Simulation summary

r2SCAN+rVV10 gives Br4 Ca1 Cs1 K1 (I4mm) an enthalpy of formation of -2.12 eV/atom.
r2SCAN predicts that Cu1 Mg1 Ni1 Y1 (F-43m) has an enthalpy of formation of -0.17 eV/atom.